DFT results

We ran DFT (r2SCAN) on Au2 B1 P1 Pd6 (space group R-3) and found that its second-order elastic constant C11 is 215 GPa, its second-order elastic constant C12 is 151 GPa, its second-order elastic constant C13 is 144 GPa, its second-order elastic constant C33 is 189 GPa, its second-order elastic constant C44 is 65.1 GPa and its second-order elastic constant C14 is 7.0 GPa. When Al2 La2 Pd3 Pt1 (space group P3m1) is calculated with DFT (r2SCAN), the second-order elastic constant C11 is 163 GPa, the second-order elastic constant C12 is 83.3 GPa, the second-order elastic constant C13 is 65.8 GPa, the second-order elastic constant C33 is 115 GPa, the second-order elastic constant C44 is 27.5 GPa and the second-order elastic constant C14 is 0.0 GPa. We ran DFT (r2SCAN) on Bi1 Ca1 La1 O6 Sr1 (space group Pc) and found that its second-order elastic constant C11 is 193 GPa, its second-order elastic constant C12 is 93.2 GPa, its second-order elastic constant C13 is 78.0 GPa, its second-order elastic constant C22 is 201 GPa, its second-order elastic constant C23 is 75.5 GPa and its second-order elastic constant C33 is 185 GPa. When Ca2 La1 Sr1 Te4 (space group P2/m) is calculated with r²SCAN+rVV10, the second-order elastic constant C11 is 77.5 GPa, the second-order elastic constant C12 is 23.3 GPa, the second-order elastic constant C13 is 31.9 GPa, the second-order elastic constant C22 is 77.6 GPa, the second-order elastic constant C23 is 33.6 GPa and the second-order elastic constant C33 is 67.4 GPa.